Calculated properties

## chabazite-type SiO2 with 2 bridging CF2 groups
PBE perturbation theory for the electronic part and Born charges, with r2SCAN-D4 force constants results
static dielectric constant (k value): 2.91

## Mg ZIF with Br at position 2 and F at 4 and 5
The DFT code (rVV10) results
static dielectric constant (k value): 2.18
ρ: 1.50 g/cm^3
diameter of the largest sphere that fits in the pores: 10.4 Å